Computed values

Crystal & Space group & Case & Method & Remark & Result \\
\hline
ZrSeTe & R3m, No. 160 & on the lattice of MoSeTe & r2SCAN & - & calculated E$_{g}$ 0.00 eV \\
InGa$_{2}$As$_{2}$P & P3m1, No. 156 & on the lattice of InAl2As2P & PBE & doubtful: the gap is so narrow that the bands may be crossed or inverted & calculated minimum direct band gap 0.113 eV \\
BaSrHfZrO$_{6}$ & F-43m, No. 216 & - & SevenNet-l3i5 (machine-learned potential) & - & heat of formation -3.29 eV/atom \\
TaNbP$_{2}$ & Pmma, No. 51 & - & PBEsol & - & volume 15.7 Å³/atom \\
AlB2-type ScB$_{2}$ & - & - & r2SCAN & - & density of states within about 0.2 eV of the Fermi energy 0.281 states/eV per atom; average electron speed at the Fermi level 6.315 10⁵ m/s \\
W2MoSi6 & C2/m & -1% biaxial strain in the (010) plane & PBEsol & without LO-TO splitting & highest Γ-point phonon frequency 462 cm⁻¹ \\
FeCoNi$_{2}$B$_{2}$ & Fmm2, No. 42 & - & SevenNet-l3i5 (machine-learned potential) & - & volume 8.8 Å³/atom \\
Sc$_{2}$InAlN$_{4}$ & I-4m2, No. 119 & +0.8% biaxial strain in the (100) plane & PBEsol & - & frequency of the lowest Γ-point optical mode (negative values denote imaginary frequencies) -150.7 cm⁻¹; average ε$_{∞}$ 8.656; directionally averaged long-wavelength refractive index 2.942 \\